First-principles data

* ScHf3N4 [Pm-3m]: r²SCAN formation energy -2.0 eV per atom
* Ag2P2O7 [C2/m], (110) surface, ending in 2 O over Ag: r²SCAN empty surface states below conduction bottom 0.39 eV, tensile surface stress averaged over directions 1.5 N/m
* tetragonal AgCuZnSnSe4 [I-4], Al_Sn defect: r2SCAN+rVV10 with HSE06 band edges transition level above valence band (0/-1) 0.03 eV, transition level below conduction band (0/-1) 0.76 eV
* 3C-silicon carbide, Ta interstitial migration, 4+ charge state, unpaired electrons: 1: r²SCAN (remark: this method missed its lab check) migration barrier (in all three dimensions) 2.41 eV
* ScGeSe [P4/nmm], (101) surface, ending in Se over Ge: r²SCAN work function 4.7 eV
* hexagonal Sr3MnN3 [P6_3/m], (0001) surface plane, top layer Sr3MnN3, then Sr3MnN3: r²SCAN outer atoms move out from slab middle (Sr) -0.03 Å, outer atoms move out from slab middle (Mn) -0.12 Å, outer atoms move out from slab middle (N) -0.09 Å
* tetragonal Al4C2SeS [I-4], F_S defect, at the defect's most favorable μ limit: r2SCAN with HSE06 band edges formation energy with Fermi level in mid gap 0.89 eV
* monoclinic ordered Hg0.5Cd0.5O [C2/m], V_O defect: HSE (remark: further charges may be stable; The perfect crystal gains by a distortion that a defect or a carrier set off in another calculation, so it is probably unstable at 0 K, and these numbers are for the undistorted form) emission width at 300 K (electron capture at charge +1) 0.35 eV
* RbAuUSe3 [Cmcm], (011) surface, ending in Au over Se: r2SCAN+rVV10 calculated gap at face 0.00 eV
* cubic Co2VGa [Fm-3m], (100) surface plane, top layer a half layer of Co, then VGa: r²SCAN tensile surface stress averaged over directions 2.5 N/m
* α-quartz GeO2 [P3121], F on O's site next to Si on Ge's site: HSE metastable transition level above valence band (+1/0) 4.63 eV, metastable transition level below conduction band (+1/0) 0.83 eV
* hexagonal Ba3Ga2Al3 [P6_3/mmc], (10-11) surface plane, top layer a half layer of Al, then Ba: r²SCAN work function 2.1 eV
* hexagonal NdAuSn [P6_3mc], (10-10) surface plane, top layer AuSn, then 2 Nd: r²SCAN work function 4.4 eV
* ScMgPt2Ga4 [Amm2], (100) surface, ending in half a plane of MgPt over Ga: r²SCAN surface energy 1.5 J/m²
* tetragonal Ag2MgSiTe4 [I-42m], Mg_Si defect, at the defect's most favorable μ limit: r2SCAN+rVV10 with HSE06 band edges formation energy with Fermi level in mid gap 0.93 eV
* HfVGe [I4/mmm], (101) surface, ending in half a plane of V over Hf: r²SCAN outer atoms move out from slab middle (V) -0.04 Å
* orthorhombic Sr2RuO5 [Pnma], (100) surface plane, top layer 2 O, then Sr (out of SrRu), O, Ru (out of SrRu) and SrO: r²SCAN tensile surface stress averaged over directions 0.7 N/m
* monoclinic Ge3F8 [P2_1/c], (10-2) surface plane, top layer GeF, then F: r2SCAN+rVV10 surface energy 0.2 J/m²
* orthorhombic LaNi2Al3 [Cmcm], Mn as a dilute alloying solute: r²SCAN (remark: it replaces Al) heat of solution at saturation 0.13 eV, change of volume 0.8 Å³ per solute atom, solute moment 3.7 μB
* rhombohedral indium monotelluride [R3m], V_In defect, Wyckoff position 3a (0, 0, 0.1): r2SCAN+rVV10 with HSE06 band edges (remark: further charges may be stable) unpaired electrons (charge -1) 0.00, unpaired electrons (charge -2) 1
* monoclinic hafnia [P2_1/c], (C_O–S_O) defect complex: HSE (remark: a level of C_O–S_O may be missing) binding energy (positive if they attract) (Fermi level at mid-gap) 1.99 eV, binding energy (positive if they attract) (Fermi level at the conduction band's bottom) 0.13 eV, binding energy (positive if they attract) (between neutral defects) 2.08 eV
* sillenite-type Bi12GeO20, Bi_i defect: r2SCAN with HSE06 band edges (remark: further charges may be stable) zero phonon line (hole capture at charge +2) 2.82 eV, relaxation energy (hole capture at charge +2) 0.53 eV, mean phonon energy (hole capture at charge +2) 51 meV, lower bound on the Huang Rhys factor (hole capture at charge +2) 10.3, classical barrier to nonradiative capture (hole capture at charge +2) 2.50 eV, emission peak if radiative (hole capture at charge +2) 2.30 eV
* orthorhombic ZnCoPdO4 [Imma], (011) surface plane, top layer a half layer of Pd, then Zn: r²SCAN outer atoms move out from slab middle (Pd) 0.28 Å
* rhombohedral magnesium nitride [R-3c], (10-11) surface plane, top layer Mg, then N, Mg and N, from the bulk band edges: HSE ionization energy 4.3 eV